According to DFT (r2SCAN), an O atom (bonded to 4 In at 2.09 to 2.25 Å) in non-crystalline In–Ga–Zn oxide with [In]:[Ga]:[Zn] = 10:1:1 (melt-quench model no. 3, without defects) (remark: such values missed their lab check; a learned potential made the glass) has an electric quadrupole coupling constant C_Q of the O-17 nucleus of -2.85 MHz and a η_Q of 0.37.
According to hybrid DFT (HSE06), (Zn, Zr)-codoped w-AlN with Zn on 16.7% and Zr on 16.7% of cation sites (zero pressure, one Al32Zn8Zr8N48 SQS) has a longitudinal acoustic velocity along c (open circuit) of 8.36 km/s.
At the RPBE//r2SCAN+rVV10 level, the reaction Ni* + Cl* + CH3OH(g) → Ni(OCH3)* + HCl(g) at a top Ni atom (originally bonded to 5 Cl) on (10-14) NiCl2 (1.44 nm² surface cell) (remark: not checked against measurements) shows a ΔE_uptake of the ligand of 0.63 eV.
According to rev-vdW-DF2, CHC(a) → C2(a) + H(a) on CoSi2(110)-Co/Si (remark: this method missed its lab check) has a barrier height from the adsorbed reactant to the transition state of 1.29 eV.
According to DFT (r2SCAN), an O vacancy near the SiO2/polar-GaN interfaces (3.0 Å into the amorphous SiO2 from interface 1, the Ga face, (0001), of GaN against SiO2, total charge 0, reaction: Si-Si + H2 → Si-H + H-Si) (remark: one path at one site in one model; may include a change elsewhere in the stack; only H's modes are counted; not checked against measurements) has a zero-point energy correction to the forward activation energy, with hydrogen of 0.043 eV, a ZPE correction to the forward barrier (D) of 0.030 eV, a ZPE correction to the reverse activation energy (H) of -0.101 eV, a ΔZPE of the reverse barrier with deuterium of -0.071 eV, a ΔZPE of reaction for H of 0.143 eV and a ΔE_ZPE (reaction, D) of 0.101 eV.
According to DFT (r2SCAN), Si (Fd-3m) with Bi on 3.12% of the Si sites (1.5×10²¹ cm⁻³) (periodic array of neutral dopants, at the undoped r2SCAN lattice) (remark: not checked against measurements) has a change in the Fermi level's height above the CBM on including SOC (rigid bands of the undoped host filled with as many electrons) of 0.000 eV.
At the PBEsol on HSE06 geometries level, a vacancy of Ga next to interstitial H in β-Ga2O3 (C2/m) (charge -1, spin 1/2, on the Ga site with 4 O at a mean 1.84 Å, about Cs symmetry, nucleus: Ga with 6 O at 1.92 to 2.09 Å, 1.98 Å from the atom with the most spin, mean of 2 alike) (remark: the isotropic part lacks core polarization) shows a Fermi contact term for ⁶⁹Ga of -91.6 MHz and a Ga-69 dipolar hyperfine constant A_dip (A∥ = A_iso + 2A_dip) of -0.43 MHz.
At the scalar-relativistic LDA level, a single gas-phase pair of neutral Se and Au atoms (state: lowest found, energy reference: free atoms) (remark: not checked against measurements) shows an E_int at R = 0.35 Å of 9181.0 eV, an E_int at R = 0.4 Å of 6317.0 eV, an E_int at R = 0.45 Å of 4456.6 eV, an E_int at R = 0.5 Å of 3174.1 eV, an E_int at R = 0.6 Å of 1670.1 eV and an E_int at R = 0.7 Å of 948.8 eV.
At the HSE06 (partly with r2SCAN force constants) + T-matrix and Boltzmann transport level, Co on the Si site (Co_Si) in 4H-silicon carbide (P6_3mc, hexagonal) (4H, hexagonal silicon site, +1 charge state, defect density 1e20 cm⁻³, electron-phonon scattering neglected) (remark: the same calculation in r2SCAN missed its lab check on dopants that give free carriers; from a small supercell, whose images affect the defect strongly) shows an average mass-only phonon-defect scattering rate at 2 THz of 0.094 ns⁻¹, an average mass-only phonon-defect scattering rate at 3 THz of 0.56 ns⁻¹, an average mass-only phonon-defect scattering rate at 4 THz of 2.3 ns⁻¹, an average mass-only phonon-defect scattering rate at 6 THz of 30 ns⁻¹, an average mass-only phonon-defect scattering rate at 8 THz of 110 ns⁻¹ and an average mass-only phonon-defect scattering rate at 12 THz of 49 ns⁻¹.
At the scalar-relativistic r2SCAN level, an isolated pair of neutral Ar and I atoms (lowest electronic state found) shows an energy of the HOMO with the atoms 1.2 Å apart of -1.48 eV, an energy of the HOMO with the atoms 1.3 Å apart of -2.55 eV, an energy of the HOMO with the atoms 1.4 Å apart of -2.52 eV, an energy of the HOMO with the atoms 1.5 Å apart of -2.51 eV, an energy of the HOMO with the atoms 1.6 Å apart of -2.50 eV and an energy of the HOMO with the atoms 1.8 Å apart of -2.81 eV.
According to transition-state theory on optB88-vdW//r2SCAN+rVV10, the reaction [C2H5O]* + Ru(PhEt)(Et-chd) → [C2H5O]Ru(PhEt)* + Et-chd (Ru(PhEt)(Et-chd) = (1-ethyl-1,4-cyclohexadiene)(ethylbenzene)ruthenium) at a full inhibitor layer of ethanol (bound by EtOH → C2H5O* + ½ H2; 6.7 per nm²) on bare TiN(100) (1.78 nm² cell, gas at 10 Pa) (remark: not checked against measurements; from a constrained structure, not a true saddle; its electronic state is in doubt; with estimated vibrations) has an Arrhenius activation energy of the reaction from the adsorbed state at 250 °C of 5.91 eV and a decadic logarithm of the rate coefficient in s⁻¹ for reaction out of the adsorbed state at 250 °C of -43.0.
According to r2SCAN+rVV10, a C atom (in a molecule with no bond to the surface; bonded to 2 H, N and C) of intact adsorbed (3-aminopropyl)triethoxysilane on (101) face of alpha-cristobalite SiO2 carrying 4.9 hydroxyls per square nanometre as single silanols (coverage 0.61 × 10¹⁴ cm⁻²) has a shortest C–H bond length of 1.09 angstrom, a largest bond length d(C–H) of 1.10 angstrom, a carbon–nitrogen bond length of 1.47 angstrom, a C-C bond distance of 1.52 angstrom and a Δz above the uppermost heavy atom of the adsorbate-free surface of 2.8 angstrom.